Q: What does r²SCAN+U+rVV10 give for Cl6 Pb1 Rb1 V1 (P312, No. 149)?
A: The hole effective mass m_h* in the (001) plane is 2.3 m₀ and the c-axis hole mass m_h,c is 12 m₀.

Q: What does r²SCAN+rVV10 give for beta-hafnium nitride bromide?
A: The hole effective mass m_h* in the (001) plane is 1.9 m₀ and the c-axis hole mass m_h,c is 0.56 m₀.

Q: What does r²SCAN+rVV10 give for Ag3 Bi2 Cs2 Rb1 (R3̄m, No. 166)?
A: The hole effective mass m_h* in the (001) plane is 0.86 m₀ and the c-axis hole mass m_h,c is 0.94 m₀.

Task: estimate the r²SCAN+rVV10 result for SbSI (Pnma).
Answer: c-axis hole mass m_h,c 0.71 m₀, hole effective mass along b 0.84 m₀ and a-axis hole effective mass 1.4 m₀

Q: What does r2SCAN give for Na1 O6 Sb1 Ti2 (P4mm, No. 99)?
A: The hole effective mass m_h* in the (001) plane is 0.52 m₀ and the c-axis hole mass m_h,c is 1.2 m₀.

Q: What does r2SCAN give for rubidium calcium carbonate fluoride (P6̄2m, No. 189)?
A: The hole effective mass m_h* in the (001) plane is 4.4 m₀.

Task: estimate the r²SCAN+U+rVV10 result for CrF3·3H2O (R3m).
Answer: hole effective mass m_h* in the (001) plane 15 m₀ and c-axis hole mass m_h,c 22 m₀

Task: estimate the r²SCAN+rVV10 result for (C₁₀H₁₀N₂)(C₄O₄) (P1̄, No. 2).
Answer: effective mass of holes at 6° to the b-axis 7.1 m₀ and hole mass 13° off [101̄] 29 m₀

Q: What does r²SCAN+rVV10 give for Ba1 H2 I1 (Fmmm, No. 69)?
A: The c-axis hole mass m_h,c is 0.45 m₀, the hole effective mass along b is 3.0 m₀ and the a-axis hole effective mass is 3.1 m₀.

Task: estimate the r2SCAN result for Cs2Sb2O5 (P1).
Answer: effective mass of holes at 9° to the b-axis 4.4 m₀, hole mass 21° off the bc-plane normal 12 m₀ and hole mass 21° off [11̄1] 18 m₀

Task: estimate the r2SCAN result for Ba3 La2 Nb2 O15 Ti2 (P3̄m1, No. 164).
Answer: hole effective mass m_h* in the (001) plane 3.5 m₀ and c-axis hole mass m_h,c 14 m₀

Task: estimate the r²SCAN+rVV10 result for Tl4AlF7 (C2/m).
Answer: hole mass 7° off [101̄] 2.0 m₀, hole effective mass along b 2.2 m₀ and hole mass 3° off [101] 7.8 m₀

Task: estimate the r2SCAN result for Hg1 O6 Pu1 Sc1 (P3̄1c, No. 163).
Answer: hole effective mass m_h* in the (001) plane 3.1 m₀ and c-axis hole mass m_h,c 2.4 m₀

Q: What does r2SCAN give for Na2MoTe4O12 (C2/c)?
A: The hole effective mass at 5° from the normal to the ab plane is 1.5 m₀, the hole effective mass m_h* at 5° from [100] is 5.7 m₀ and the hole effective mass along b is 7.6 m₀.

Q: What does r2SCAN give for Ge1 N4 Sr1 Y2 (Cmcm, No. 63)?
A: The a-axis hole effective mass is 0.80 m₀, the hole effective mass along b is 1.6 m₀ and the c-axis hole mass m_h,c is 1.9 m₀.

Task: estimate the r²SCAN+U result for Ba2 Mn1 O7 Si2 (C2/c, No. 15).
Answer: hole effective mass m_h* at 16° from [100] 35 m₀

Task: estimate the r²SCAN+rVV10 result for ordered K₀.₂₅Na₀.₇₅Br (Cmmm, No. 65).
Answer: a-axis hole effective mass 2.8 m₀, c-axis hole mass m_h,c 3.0 m₀ and hole effective mass along b 3.0 m₀

Task: estimate the r2SCAN result for 15R-zinc sulfide.
Answer: hole effective mass m_h* in the (001) plane 1.0 m₀ and c-axis hole mass m_h,c 1.3 m₀
As measured, ZnS (hexagonal) has a hole mass of 0.49 m_e (in the basal plane, heavy hole). As measured, ZnS (phase not stated) has a hole mass of 1.4 m_e (along c).

Task: estimate the r²SCAN+rVV10 result for NaAgGeBr4 (Imma).
Answer: c-axis hole mass m_h,c 1.3 m₀, a-axis hole effective mass 1.7 m₀ and hole effective mass along b 2.5 m₀

Q: What does r²SCAN+rVV10 give for C₁₀H₂₄GaN₃ (P1̄, No. 2)?
A: The hole mass 14° off [011̄] is 7.1 m₀ and the hole mass 23° off [11̄0] is 31 m₀.

Task: estimate the r²SCAN+U result for FeSc(AsO4)2 (I-4m2).
Answer: hole effective mass m_h* in the (001) plane 2.3 m₀ and c-axis hole mass m_h,c 5.5 m₀

Task: estimate the r2SCAN result for Ag2 Ba1 F8 Ge1 (P2/m, No. 10).
Answer: hole effective mass along b 3.3 m₀ and hole mass 9° off the c-axis 28 m₀

Task: estimate the r2SCAN result for Cs2ZnSn (Cmcm).
Answer: a-axis hole effective mass 0.82 m₀, c-axis hole mass m_h,c 1.6 m₀ and hole effective mass along b 3.5 m₀

Task: estimate the r²SCAN+rVV10 result for Ca1 Cu1 La1 Te3 (Cmcm, No. 63).
Answer: c-axis hole mass m_h,c 0.56 m₀, hole effective mass along b 1.4 m₀ and a-axis hole effective mass 1.5 m₀